optB88-vdW predicts that ε-Fe (biaxially strained by +1.5% in the (0001) plane, cell otherwise fixed) (remark: without LO-TO splitting) has an ω_max(Γ) of 229 1/cm.
DFT-HSE06 predicts that orthorhombic FeSe (Cmme, orthorhombic) (under biaxial strain of -1.5% in the (001) plane) has a maximum local spin moment of 3.143 μ_B.
revPBE predicts that a two-dimensional crystal of WSe2 has an ionisation energy of 5.01 eV.
DFT-r2SCAN gives orthorhombic TiMoWSi3 (Amm2, orthorhombic) a ΔEf of -0.28 eV/atom.
PET-OMAD-S (machine-learned potential) predicts that orthorhombic Ta2O5 (Cmmm, orthorhombic) (under biaxial strain of +1.6% in the (001) plane) has a lowest zone-centre optic mode frequency (negative when imaginary) of -42.88 1/cm.
PW91 predicts that hexagonal TaSiC2 (P6_3mc, hexagonal) (remark: doubtful: it includes the strain energy of another functional's geometry) has a ΔEf of 0.04 eV/atom.
PET-OMat-S (machine-learned potential) gives orthorhombic Zr2SrBaO6 (Pmm2, orthorhombic) (pressurized to 3 GPa) a V/N of 14.6 A^3/atom.
DFT-PBEsol predicts that rhombohedral Al3GaSb2As2 (R3m, rhombohedral) has a ΔEf of -0.22 eV/atom.
DFT-r2SCAN predicts that TaNbVC2 (R3m) (+0.75% uniaxial strain along [0001]) has a mean ε_trans of -0.199 %.
DFT-PBE predicts that pre-perovskite TiPbO3 (I4/m, tetragonal) (under uniaxial strain of +2% in the [001] direction, other dimensions fixed) has a directional harmonic mean hole mass ⟨1/mh*⟩⁻¹ of 1.184 m₀, a strain-induced change in total energy of 3.302 meV per atom and a σ (uniaxial, tension positive) of 3.380 GPa.
DFT-r2SCAN predicts that monoclinic CrCoNa2F7 (C2/m, monoclinic) has a net magnetic moment μ of 0.27 μ_B/atom. In experiments on CrCoNa2F7 (Imma), the saturation moment per atom is 0.00491 μB (spontaneous moment, extrapolated to 0 K, magnetisation).
rSCAN gives tetragonal ZnPbSSe (P4/mmm, tetragonal) a theoretical electronic band gap of 0.00 eV.
PET-OMat-S (machine-learned potential) predicts that rhombohedral Al2PSb (R3m, rhombohedral) has a ΔEf of -0.30 eV/atom.
DFT (LDA) predicts that orthorhombic NiMn (Amm2, orthorhombic) (under uniaxial strain of +3% in the [010] direction, other dimensions fixed) has a maximum local spin moment of 2.558 μ_B, a strain-induced change in total energy of 6.108 meV per atom and a σ (uniaxial, tension positive) of 5.217 GPa.
PET-OMAD-S (machine-learned potential) gives monoclinic NiPdGe2 (P2_1/m, monoclinic) (under biaxial strain of +1.5% in the (010) plane) a V/N of 14.6 A^3/atom.
PET-OMat-S (machine-learned potential) gives WNi (P4/mmm) (remark: without LO-TO splitting) an ω_max(Γ) of 218 1/cm.